Formula  Space group  System  Functional  Remark  Result
Hg₃S₂Se  P3m1  -  PW91  -  volume 28 Å³/atom
InSc₂BN₄  P4/mmm  -  SevenNet-0 (machine-learned potential)  without LO-TO splitting  highest zone-center phonon frequency 1098 cm-1
TaWSi4  C2/m  +3% uniaxial strain along [100]  GGA-PBE  -  lattice constant a 8.915 Å; lattice constant b 3.229 Å; lattice constant c 6.534 Å; density 9.126 g/cm³; mean distance to the nearest neighbour 2.645 Å; shortest distance from Si to its first shell of neighbours 2.630 Å
CsCuFeF6  C2/c  -  r²SCAN  -  net magnetic moment 0.0 μB/atom
anti-K2NiF4-type Sr₄Sb₂O  -  -  GGA-PBE  -  elastic constant C13 22.22 GPa; elastic constant C33 72.33 GPa; elastic constant C44 23.88 GPa; Poisson's ratio (Hill average) 0.226; longitudinal speed of sound in a polycrystal 4.102 km/s; transverse speed of sound in a polycrystal 2.439 km/s
La2NiTiO6  P4/mmm  -  GGA-PBEsol  -  density 6.933 g/cm³; mean distance to the nearest neighbour 2.062 Å; lattice constant a 3.873 Å; lattice constant c 7.670 Å; mean distance from the Ti site to its 6 nearest neighbours 1.927 Å
Zn₂PI  P6̄m2  at 0.5 GPa  GGA-PBEsol  -  volume 20 Å³/atom
La₂O₂Se (lanthanum oxyselenide)  P3̄m1  -3% biaxial strain in the (0001) plane  PET-OMat-S (machine-learned potential)  without LO-TO splitting  highest zone-center phonon frequency 377 cm-1